a Si dangling bond (backed by two Ge and one Si) with added Br near the interface of HfO2/SiO2 on Si0.75Ge0.25(001) strained to Si, 0.6 Å into the Si0.75Ge0.25 from interface 4, the lower (001) face of Si0.75Ge0.25 against SiO2 by HISS (remark: one site in one model; the site was built around H, so may be tight; a lower structure may be missing; not checked against measurements) => passivation reaction energy (negative if exothermic) exchanging atoms with Br2 molecules (Fermi level at mid-gap of Si0.75Ge0.25) -1.22 eV, passivation reaction energy (negative if exothermic) from HBr, releasing 1/2 H2 (Fermi level at mid-gap of Si0.75Ge0.25) -0.66 eV